Crystal & Symmetry & System & Functional & Remark & Substitution energy E$_{sub}$ [eV] \\
\hline
HfPtSe$_4$ & No. 164 & substitutional La impurity at the Pt site, 1 out of 4 & r²SCAN+D3(BJ) & - & -2.2 \\
thenardite (Na$_2$SO$_4$) & No. 70 & substitutional Pt impurity at the Na site, 1 out of 8 & DFT-r2SCAN & doubtful & 6.3 \\
MgInAlO$_4$ & No. 74 & substitutional Ge impurity at the Al site, 1 out of 4 & DFT-PBEsol & - & 4.8 \\
ZrCl3 & P63/mcm & Hf substituting for Zr, 1 in 6 & PET-OMat-S (machine-learned potential) & doubtful: it includes the strain energy of another functional's geometry & 0.1 \\
B1 PbS & - & substitutional Br impurity at the S site, 1 out of 16 & rev-vdW-DF2 & doubtful & 0.2 \\
PtNiAl3 & P3m1 & Mn substituting for Ni, 1 in 6 & DFT (LDA) & doubtful: it includes the strain energy of another functional's geometry & 2.0 \\
Ba2YCu3O8 & P4/mmm & Eu substituting for Ba, 1 in 4 & SevenNet-0 (machine-learned potential) & - & -1.3 \\
Sc$_6$CdIn & No. 187 & substitutional Zr impurity at the Sc site (site 2 of 2), 1 out of 18 & PET-OMAD-S (machine-learned potential) & - & 0.2 \\
HgCdZn$_2$S$_4$ & No. 156 & substitutional Al impurity at the Zn site (site 2 of 2), 1 out of 8 & SevenNet-0+D3(BJ) (machine-learned potential) & - & -0.7 \\
rhombohedral Sb & No. 166 & substitutional Te, 1 out of 32 & DFT (LDA) & doubtful: it includes the strain energy of another functional's geometry & 0.2 \\
Pt$_2$PbO$_4$ & No. 2 & substitutional Cu impurity at the Pt site (site 3 of 4), 1 out of 8 & DFT-PBE & doubtful: it includes the strain energy of another functional's geometry & 0.3 \\
LaYO$_3$ & No. 156 & substitutional Pb impurity at the Y site, 1 out of 6 & vdW-DF-cx & doubtful: it includes the strain energy of another functional's geometry & 7.3 \\